Computed values

PBEsol on r2SCAN geometries gives Nb substituting for Ti in TiAlN2 (I4_1/amd) (an ordered alloy) (remark: not checked against measurements) a solution energy (against bulk Nb and bulk Ti) of 1.59 eV.
PBEsol on r2SCAN geometries predicts that a Ta interstitial in titanium monosilicide (Pnma) (remark: not checked against measurements; it pushes an atom of Ti off its site) has a solution energy (against bulk Ta) of 5.40 eV.